K₂Np₃VO₁₂ (C2/m)
functional: r2SCAN shifted to the HSE06 gap
n(589 nm) nearly ⊥ bc: 2.12
refractive index n along [010] at λ = 589 nm: 2.14
refractive index (589 nm, 10° from c): 2.19

C₉H₁₀N₄O₃ (P-1)
functional: r2SCAN+rVV10 shifted to the HSE06 gap
589 nm refractive index along an indicatrix axis inclined at 43° to a: 1.47
index of refraction at 589 nm along a principal axis tilted 21° from b: 1.78
refractive index (589 nm, 34° from c): 1.92